[r2SCAN+rVV10] trigonal O6 Pd1 Sr1 Te1 (P-31c), temperature: 300: κL along c at 300 K (r2SCAN-BTE) = 4.85 W/(m·K)
[r2SCAN+rVV10] η-carbide-type Zr3Zn3O: magnetization M = 0.05 μB per atom